interstitial O at the coincidence interface of C54 TiSi2(001) with bcc Ta(110), one solute atom per 1.18 nm², matched at 6:15 surface cells, rotated by 10.7°, Ta strained by 1.6% and 0.2%, with a the shortest axis and c the longest by RPBE (remark: the same calculation in r2SCAN missed its lab check; an idealized interface, with no sites tried inside the Ta; the conductor would break within itself first) → Rice-Wang change in the work of separation per solute atom (negative if embrittling) (solute on the Ta fracture surface) -1.64 eV
H at the Σ3 (111)[1-10] symmetric tilt grain boundary in fcc Cu, one solute atom per 0.66 nm² by r2SCAN meta-GGA (remark: only its sign was checked against measurements) → Rice-Wang change in the work of separation per solute atom (negative if embrittling) (solute at its most stable site on either fracture surface) -0.76 eV, change in the work of separation per area (solute at its most stable site on either fracture surface) -0.18 J/m²
interstitial B at the coincidence interface of C54 TiSi2(001) with Ta-terminated WC-type TaN(0001), one solute per 1.38 nm² of interface, 7:19 surface-cell match, rotation angle 4.2°, TaN under -1.2% and -1.8% in-plane strain, a shortest, c longest by DFT (PBEsol) (remark: the same calculation in r2SCAN missed its lab check; an idealized interface, with no sites tried inside the TaN; the conductor would break within itself first) → Rice-Wang change in the work of separation per solute atom (negative if embrittling) (solute on the TiSi2 fracture surface) 0.19 eV
interstitial C at the Σ5 (310)[001] symmetric tilt grain boundary in fluorite CoSi2, one solute atom per 0.89 nm² by RPBE (remark: not checked against measurements; the host has moments that may be an artifact; the fracture surfaces are metastable) → Rice-Wang change in the work of separation per solute atom (negative if embrittling) (solute left where the cleavage finds it) -0.53 eV
C substituting for Si at the Σ3 (111)[1-10] symmetric tilt grain boundary in fluorite NiSi2, one solute atom per 0.88 nm² by DFT (PBEsol) (remark: not checked against measurements) → Rice-Wang change in the work of separation per solute atom (negative if embrittling) (solute at its most stable site on either fracture surface) -0.49 eV
B at the coincidence interface of Rh(111) with bcc Ta(110), one solute atom per 0.75 nm², matched at 6:5 surface cells, rotated by 19.5°, Ta strained by -0.4% and -2.4% by r2SCAN meta-GGA (remark: this method missed its lab check; an idealized interface, with no sites tried inside the Ta; the host has moments that may be an artifact; the conductor would break within itself first) → Rice-Wang change in the work of separation per solute atom (negative if embrittling) (solute on the Rh fracture surface) -0.09 eV, change in the work of separation per area (solute on the Rh fracture surface) -0.02 J/m²
S substituting for Al at the Σ5 (210)[001] symmetric tilt grain boundary in RuAl with the CsCl structure, one impurity atom per 1.19 nm² by r2SCAN meta-GGA (remark: not checked against measurements; the host has moments that may be an artifact) → Rice-Wang change in the work of separation per solute atom (negative if embrittling) (solute left where the cleavage finds it) -0.80 eV, change in the work of separation per area (solute left where the cleavage finds it) -0.11 J/m², free-surface segregation energy from a substitutional site in bulk RuAl (negative if bound) (solute left where the cleavage finds it) -1.83 eV
substitutional Si on the Al site at the NiAl(110)/Ru(0001) coincidence interface, A = 0.93 nm² per solute, coincidence lattice of 8:15 surface meshes, azimuthal rotation 30°, Ru strained by -0.2% and -2.2% by RPBE (remark: the same calculation in r2SCAN missed its lab check; an idealized interface, with no sites tried inside the Ru; the conductor would break within itself first) → Rice-Wang change in the work of separation per solute atom (negative if embrittling) (solute on the NiAl fracture surface) -0.06 eV